Simulation summary

| Crystal | System | Theory | Remark | Result |
|---|---|---|---|---|
| diamond-cubic Ge | divacancy (V_Ge–V_Ge) | DFT-HSE06 | another spin is within 0.1 eV | total magnetisation (charge state 0) 0 Bohr magnetons; total magnetisation (charge state -1) 1 Bohr magnetons |
| sinoite (Si2N2O) | C-O pair (C_N–O_N) | DFT-HSE06 | C_N–O_N(0) is lower with its parts further apart | total magnetisation (charge state 0) 0 Bohr magnetons |
| quartz-type GeO2 | F-H pair (F_O–H_i) | DFT-HSE06 | - | total magnetisation (charge state +2) 0 Bohr magnetons; total magnetisation (charge state 0) 0 Bohr magnetons |
| monoclinic Ga2O3 | Sn-vacancy pair (Sn_Ga–V_O) | DFT-HSE06 | Sn_Ga–v_O(+3) is lower with its parts further apart | total magnetisation (charge state +3) 0 Bohr magnetons |